Computed values

Formula	Symmetry	Theory	Formation energy [eV/atom]
ThRu₂P₂	Pnma	r2SCAN	-1.14
Tl₂Sn₂S₃	C2/c	HSE06	-0.42
V₂Si₂O₇	Fd-3m	r2SCAN	-2.77
Sb₃TeS₂	P-3m1	r2SCAN+rVV10	-0.17